Calculated properties

formula, space group, system, method, remark, volume [Å³/atom]
ZrSe2O6, P-3m1, -, HSE06+D3, doubtful: it relaxed to a cell whose proportions differ from the given one's by over 8%, 17
AsOF, P2_1, P21 before optimization, vdW-DF3-opt2, -, 16
Hg3PdGa2Al3, P-62m, -, r2SCAN-L, -, 19
ordered Si0.375Ge0.625, R3m, -, PBEsol, -, 22
LaIrPdSb2, P4/nmm, uniaxial [001] strain of -4.5%, PBEsol, -, 22
C5H4F2OS2, C2/c, -, r2SCAN+D3(BJ), -, 13
Zr2Li3Ga, Fmmm, -, PBEsol, -, 17
nickel digermanide (NiGe2), Cmce, -, r2SCAN, -, 15